{"formula": "MoCl5* → MoCl4* + Cl* on Mo(110) precovered with 5.3 Cl/nm²", "case": "1.12 nm² cell", "xc": "harmonic transition-state theory on rev-vdW-DF2", "remark": "this method missed its lab check on clean surfaces' barriers; the layer rearranges into a higher form than its reference, and a lower one may exist; it may split as it lands; the barrier may be too low, as DFT didn't follow the whole path", "log10(k_f/s⁻¹) at 200 °C": 9.6, "log10(k_f/s⁻¹) at 300 °C": 10.1, "log10(k_f/s⁻¹) at 400 °C": 10.4, "log10 of the reverse reaction rate per site in s⁻¹ at unit coverages and 300 °C": 1.1}
{"formula": "elementary step Ir(CH2CHCH2)(CO)2* + * → Ir(CO)2* + CH2CHCH2* on Ir(211)", "xc": "harmonic transition-state theory on optB88-vdW//rev-vdW-DF2", "remark": "the same calculation in rev-vdW-DF2 missed its lab check on barriers", "log10(k_f/s⁻¹) at 200 °C": 9.3, "log10(k_f/s⁻¹) at 300 °C": 10.0, "log10(k_f/s⁻¹) at 400 °C": 10.5, "log10 of the reverse reaction rate per site in s⁻¹ at unit coverages and 300 °C": 3.3}
{"formula": "the reaction Ru(C2H5)* → Ru(CH3CH)* + H* on Ru(10-11)", "xc": "harmonic transition-state theory on r²SCAN+rVV10//rev-vdW-DF2", "remark": "the same calculation in rev-vdW-DF2 missed its lab check on barriers", "log10(k_f/s⁻¹) at 200 °C": 7.2, "log10(k_f/s⁻¹) at 300 °C": 8.0, "log10(k_f/s⁻¹) at 400 °C": 8.6, "log10 of the reverse reaction rate per site in s⁻¹ at unit coverages and 300 °C": 5.2}
{"formula": "loss of one H atom from adsorbed Ru(C2H5)Cl(CO)3 to the surface, forming Ru(C2H4)Cl(CO)3* and H*, on Al-terminated RuAl(100)", "xc": "harmonic transition-state theory on r²SCAN+rVV10//rev-vdW-DF2", "remark": "the same calculation in rev-vdW-DF2 missed its lab check on barriers", "log10(k_f/s⁻¹) at 200 °C": -2.5, "log10(k_f/s⁻¹) at 300 °C": 0.1, "log10(k_f/s⁻¹) at 400 °C": 1.9, "log10 of the reverse reaction rate per site in s⁻¹ at unit coverages and 300 °C": 5.0}
{"formula": "reaction RhCp(CO)2* + O* → Rh(CO)2* + cyclo[CH(O)CHCHCHCH]* on Rh(111) precovered with 10.2 O per nm²", "case": "1.57 nm² cell", "xc": "harmonic transition-state theory on rev-vdW-DF2", "remark": "this method missed its lab check on clean surfaces' barriers; the barrier may be far too high, as the path may not begin at the reactant's lowest pose; the layer rearranges into a higher form than its reference, and a lower one may exist; the barrier may be too low, as DFT didn't follow the whole path; only an estimate, as no saddle converged; may be too fast, as any rise to the separated fragments isn't counted", "200 °C forward rate constant per site at unit coverages, log10(k/s⁻¹)": -19.1, "300 °C forward rate constant per site at unit coverages, log10(k/s⁻¹)": -13.3, "400 °C forward rate constant per site at unit coverages, log10(k/s⁻¹)": -9.2}
{"formula": "loss of one O atom from adsorbed OSiO to the surface, forming SiO* and O*, on Si-terminated NiSi2(111)", "xc": "harmonic transition-state theory on RPBE//rev-vdW-DF2", "log10(k_f/s⁻¹) at 200 °C": -6.1, "log10(k_f/s⁻¹) at 300 °C": -2.6, "log10(k_f/s⁻¹) at 400 °C": -0.2, "log10 of the reverse reaction rate per site in s⁻¹ at unit coverages and 300 °C": 7.0}
{"formula": "OSiO(ads) → SiO(ads) + O(ads) on CoAl(110) with mixed Al/Co termination", "xc": "harmonic transition-state theory on rev-vdW-DF2", "remark": "this method missed its lab check on barriers", "log10(k_f/s⁻¹) at 200 °C": 8.2, "log10(k_f/s⁻¹) at 300 °C": 9.0, "log10(k_f/s⁻¹) at 400 °C": 9.6, "log10 of the reverse reaction rate per site in s⁻¹ at unit coverages and 300 °C": 10.2}
{"formula": "the reaction CH2NH2* → CH2NH* + H* on Si-terminated IrSi(011) (axes b < a < c)", "xc": "harmonic transition-state theory on rev-vdW-DF2", "remark": "this method missed its lab check on barriers", "log10(k_f/s⁻¹) at 200 °C": 5.0, "log10(k_f/s⁻¹) at 300 °C": 6.4, "log10(k_f/s⁻¹) at 400 °C": 7.4, "log10 of the reverse reaction rate per site in s⁻¹ at unit coverages and 300 °C": 6.3}
{"formula": "elementary step MoNCl2* + H* → MoNCl* + HCl* on β-Mo2N(001) with mixed Mo/N termination", "xc": "harmonic transition-state theory on rev-vdW-DF2", "remark": "this method missed its lab check on barriers; probably too high; no saddle, and the path may rise further", "200 °C forward rate constant per site at unit coverages, log10(k/s⁻¹)": -10.6, "300 °C forward rate constant per site at unit coverages, log10(k/s⁻¹)": -6.1, "400 °C forward rate constant per site at unit coverages, log10(k/s⁻¹)": -2.9, "log10 of the reverse reaction rate per site in s⁻¹ at unit coverages and 300 °C": 8.4}
{"formula": "the reaction BCl3* → BCl2* + Cl* on W(110)", "xc": "harmonic transition-state theory on r²SCAN+rVV10//rev-vdW-DF2", "remark": "the same calculation in rev-vdW-DF2 missed its lab check on barriers", "log10(k_f/s⁻¹) at 200 °C": 12.0, "log10(k_f/s⁻¹) at 300 °C": 12.2, "log10(k_f/s⁻¹) at 400 °C": 12.3, "log10 of the reverse reaction rate per site in s⁻¹ at unit coverages and 300 °C": 2.8, "log10 of the reactive uptake coefficient per gas-surface collision at T = 300 °C": 0.0}
{"formula": "dissociation step *cyclo[C(CH2CH3)(SiCl3)CHCHCHCH] → *EtC5H4 + *SiCl3 on Ni2Si(100) (δ phase, Ni-terminated, axes b < a < c)", "xc": "harmonic transition-state theory on r²SCAN+rVV10//rev-vdW-DF2", "remark": "the same calculation in rev-vdW-DF2 missed its lab check on barriers; only an estimate, as no saddle converged", "log10(k_f/s⁻¹) at 200 °C": -3.7, "log10(k_f/s⁻¹) at 300 °C": -0.5, "log10(k_f/s⁻¹) at 400 °C": 1.7, "log10 of the reverse reaction rate per site in s⁻¹ at unit coverages and 300 °C": -13.3, "log10 of the reactive uptake coefficient per gas-surface collision at T = 300 °C": -0.4}
{"formula": "the reaction SiHF3* → SiF3* + H* on Si/Ti-terminated Ti5Si3(0001)", "xc": "harmonic transition-state theory on optB88-vdW//rev-vdW-DF2", "remark": "the same calculation in rev-vdW-DF2 missed its lab check on barriers; the program warned about an electronic state; the barrier may be too low, as DFT didn't follow the whole path; it probably has a faster way to split", "log10(k_f/s⁻¹) at 200 °C": 10.6, "log10(k_f/s⁻¹) at 300 °C": 11.1, "log10(k_f/s⁻¹) at 400 °C": 11.5, "log10 of the reverse reaction rate per site in s⁻¹ at unit coverages and 300 °C": 1.5, "log10 of the reactive uptake coefficient per gas-surface collision at T = 300 °C": 0.0}
{"formula": "AlH3(N(CH3)3)* → AlH3* + N(CH3)3* on Al/Ir-terminated IrAl(110)", "xc": "harmonic transition-state theory on optB88-vdW//rev-vdW-DF2", "remark": "the same calculation in rev-vdW-DF2 missed its lab check on barriers; it probably has a faster way to split", "log10(k_f/s⁻¹) at 200 °C": 4.8, "log10(k_f/s⁻¹) at 300 °C": 6.3, "log10(k_f/s⁻¹) at 400 °C": 7.4, "log10 of the reactive uptake coefficient per gas-surface collision at T = 300 °C": 0.0}
{"formula": "CH2NH(a) → CH2(a) + NH(a) at the Si-terminated TaSi2(10-12) surface", "xc": "harmonic transition-state theory on optB88-vdW//rev-vdW-DF2", "remark": "the same calculation in rev-vdW-DF2 missed its lab check on barriers; the surface itself rearranges", "log10(k_f/s⁻¹) at 200 °C": 3.8, "log10(k_f/s⁻¹) at 300 °C": 5.5, "log10(k_f/s⁻¹) at 400 °C": 6.7, "log10 of the reverse reaction rate per site in s⁻¹ at unit coverages and 300 °C": -4.3, "log10 of the reactive uptake coefficient per gas-surface collision at T = 300 °C": 0.0}
{"formula": "SiI3OC(CH3)(CHC(CH3)(O))* → SiI2OC(CH3)(CHC(CH3)(O))* + I* on Co/Si-terminated CoSi(100)", "xc": "harmonic transition-state theory on r²SCAN+rVV10//rev-vdW-DF2", "remark": "the same calculation in rev-vdW-DF2 missed its lab check on barriers; a lower, chelated state may have been missed; the slab's lower magnetic state isn't used", "log10(k_f/s⁻¹) at 200 °C": 9.4, "log10(k_f/s⁻¹) at 300 °C": 10.1, "log10(k_f/s⁻¹) at 400 °C": 10.6}
{"formula": "CH3CC(ads) → CH2CC(ads) + H(ads) on NiAl(110) with mixed Al/Ni termination", "xc": "harmonic transition-state theory on optB88-vdW//rev-vdW-DF2", "remark": "the same calculation in rev-vdW-DF2 missed its lab check on barriers", "log10(k_f/s⁻¹) at 200 °C": -1.2, "log10(k_f/s⁻¹) at 300 °C": 1.1, "log10(k_f/s⁻¹) at 400 °C": 2.8, "log10 of the reverse reaction rate per site in s⁻¹ at unit coverages and 300 °C": 5.9}